Simulation summary

When a self-trapped hole center in the peroxide configuration (q = +2) in a low-density (5.53 g/cm³) a-InGaZnO4 model (on atoms within a few Å of an O site at the VBM, initially bonded to Zn (1.89 Å), Zn (1.91 Å) and In (2.13 Å)) is calculated with r2SCAN (remark: a learned potential made the glass; not checked against measurements, and a related check on crystals missed; a single hole may be bound too weakly; one site in one model; the holes would rather be in the valence band), the effective two-electron correlation energy (U_eff) is 0.30 eV.